compound; system; functional; remark; IAO partial charge on N in the ground state [e]
slab of GaN with SiO₂-covered polar faces; "N atom (bonded to 1 Si at 1.69 Å and 3 Ga at 1.98 to 2.04 Å; bonded to the added Si; 1.5 Å into the GaN from the interface at the Ga face (0001) of GaN) at a Ga dangling bond (backed by three N) with Si in place of the Ga (charge +2; 1.3 Å into the GaN from the interface at the Ga face (0001) of GaN) in a stack"; DFT-HSE06; one small model of the interface; -0.94